DFT results

The neutral Si self-interstitial in monoclinic Si5C (#10) (24-atom host supercell) was studied in GFN1-xTB (tight binding), where its DOS within ~0.4 eV of E_F equals 0.241 states/eV per atom.
A neutral Zn-on-Sc antisite in hexagonal ScZn2 (#191) (36-atom host supercell) was studied in mBEEF, where its DOS within ~0.4 eV of E_F equals 0.578 states/eV per atom.
cubic V6TeSe (#200) was studied in PBEsol, where its DOS within ~0.4 eV of E_F equals 0.635 states/eV per atom, its polycrystalline shear modulus in the Voigt-Reuss-Hill approximation equals 110.4 GPa, its VRH Young's modulus equals 278.6 GPa, its highest Γ-point phonon frequency of the simulation cell equals 307.3 cm-1, its ΔE_mix vs. Pm-3n V3Te and Pm-3n V3Se equals 24.92 meV atom⁻¹ and its ν_VRH equals 0.262.
trigonal Hf4Pd4Te15Cl (#156) was studied in MS-PBEl, where its DOS within ~0.4 eV of E_F equals 0.375 states/eV per atom.
A neutral Te-on-Ge antisite (site 3 of 4) in triclinic copper germanium telluride (#1) (24-atom host supercell) was studied in r2SCAN, where its DOS within ~0.4 eV of E_F equals 0.362 states/eV per atom.
Within HSEsol, the neutral Nb vacancy (site 2 of 3) in orthorhombic TiNb5Mo6 (#71) (24-atom host supercell) is found to have a DOS within ~0.4 eV of E_F of 0.780 states/eV per atom.
Within HSE06, a neutral N interstitial defect in orthorhombic Sr2PtPd3Si4 (#21) (30-atom host supercell) is found to have a DOS within ~0.4 eV of E_F of 0.334 states/eV per atom.
Within HSE06, a neutral Ag-on-Mo antisite in rhombohedral Nb3Mo3AgAl (#146) (32-atom host supercell) is found to have a DOS within ~0.4 eV of E_F of 0.682 states/eV per atom.
The neutral Ga vacancy in tetragonal Y5Pd4Ga (#123) (40-atom host supercell) was studied in r²SCAN+rVV10, where its DOS within ~0.4 eV of E_F equals 0.587 states/eV per atom.
Within PBEsol, Ru replacing Ti in Ti2GaC MAX phase (sublattice concentration 1/16) is found to have a DOS within ~0.4 eV of E_F of 0.435 states/eV per atom.
Within HISS, Mo replacing Si in cubic trinickel silicide (#221) (sublattice concentration 1/8) is found to have a DOS within ~0.4 eV of E_F of 0.259 states/eV per atom.
Within r2SCAN, orthorhombic MnFeGe (#62) is found to have a DOS within ~0.4 eV of E_F of 0.364 states/eV per atom, a spin polarization near the Fermi level of -22.36 % and a maximum local spin moment of 3.281 Bohr magnetons.
Within r²SCAN+D3(BJ), Ag replacing Mg (next to 6 Mg and 8 Sc) in orthorhombic Mg5Sc6Al (#65) (sublattice concentration 1/15) is found to have a DOS within ~0.4 eV of E_F of 0.859 states/eV per atom.
Within r2SCAN, the neutral Si vacancy (site 2 of 3) in tetragonal Sr2Pt3AuSi4 (#115) (40-atom host supercell) is found to have a DOS within ~0.4 eV of E_F of 0.438 states/eV per atom.
Within HSEsol, cubic ZrRhZnIn (#216) is found to have a DOS within ~0.4 eV of E_F of 0.328 states/eV per atom.
Within LDA, orthorhombic platinum silicide (#62) is found to have a DOS within ~0.4 eV of E_F of 0.255 states/eV per atom.
orthorhombic MnRe3Al2 (#38) was studied in HSE06, where its DOS within ~0.4 eV of E_F equals 0.429 states/eV per atom.
Within HSE06, Mo substituting for Ru in CaNiRuGe2 (I-4m2) (1 in 5) is found to have a DOS within ~0.4 eV of E_F of 0.288 states/eV per atom.
Within r2SCAN, Hg replacing Ag (14-fold site) in trigonal Mg4Au2Ag3 (#164) (sublattice concentration 1/12) (remark: doubtful) is found to have a DOS within ~0.4 eV of E_F of 0.252 states/eV per atom.
Cl substituting for O (site 2 of 8) in MgNb3O8 (Cm) (6.25% Cl) was studied in vdW-DF-C09, where its DOS within ~0.4 eV of E_F equals 0.426 states/eV per atom.
The neutral As vacancy (site 2 of 2) in monoclinic In5N2As2Sb (#8) (30-atom host supercell) was studied in HSE06, where its DOS within ~0.4 eV of E_F equals 0.090 states/eV per atom.
Within r2SCAN, orthorhombic Ba2AgZn3Sb4 (#21) is found to have a DOS within ~0.4 eV of E_F of 0.225 states/eV per atom.
hexagonal HfRh6Si4 (#187) was studied in HSE06, where its DOS within ~0.4 eV of E_F equals 0.272 states/eV per atom.
Within r2SCAN, Sn substituting for Mg in MgYPd2 (P4/mmm) (1 in 8) is found to have a DOS within ~0.4 eV of E_F of 0.404 states/eV per atom.